DFT results

monoclinic LuMoO4 (space group C2/c) was studied in r2SCAN+U, where its magnetic moment equals 0.00 μB/atom. Within DFT (r2SCAN), TiTaW2 (space group Fm-3m) is found to have a magnetic moment of 0.00 μB/atom. monoclinic Y2Zr3Ru2 (space group C2/c) was studied in DFT (r2SCAN), where its magnetic moment equals 0.00 μB/atom. tetragonal La2Pd2O5 (space group P42/m) was studied in DFT (r2SCAN), where its magnetic moment equals 0.00 μB/atom. Si13Se2 (space group P-4m2) was studied in r2SCAN+rVV10, where its magnetic moment equals 0.00 μB/atom. Within DFT (PBEsol), cubic CaMg (space group Pm-3m) is found to have a magnetic moment of 0.00 μB/atom. monoclinic MgHgS2 (space group C2/m) was studied in hybrid DFT (HSE06), where its magnetic moment equals 0.00 μB/atom. Mn3Fe2 (space group P4132) was studied in DFT (r2SCAN) (remark: the magnetic order is undecided), where its magnetic moment equals 1.51 μB/atom. monoclinic Pb3Cu8ZnO8 (space group P2) was studied in r2SCAN+U, where its magnetic moment equals 0.00 μB/atom. Within hybrid DFT (HSE06), AgIrS2 (space group R3m) is found to have a magnetic moment of 0.00 μB/atom. orthorhombic BaMgSiS4 (space group Ama2) was studied in DFT (r2SCAN), where its magnetic moment equals 0.00 μB/atom. hexagonal LaRh2Be3 (space group P6/mmm) was studied in DFT (LDA), where its magnetic moment equals 0.00 μB/atom.